First-principles data

bare W(110) substrate, ordered monolayer of the phosphonic acid C18H39O3P (R-PO(OH)2 → RPO3H* + ½ H2, R = octadecyl), grafting density 4.04 molecules/nm², 2 per simulation cell; optB88-vdW on rev-vdW-DF2 geometries (remark: not checked against measurements; noisy by about 0.05 eV); surface work function prior to functionalisation 5.07 eV
bare Au(111), ordered monolayer of the phosphonic acid C11H25O3P (R-PO(OH)2 → RPO3H* + ½ H2, R = undecyl), 3.43 molecules per nm², 1 per cell; optB88-vdW on rev-vdW-DF2 geometries (remark: not checked against measurements; noisy by about 0.05 eV; without the herringbone reconstruction); surface work function prior to functionalisation 5.48 eV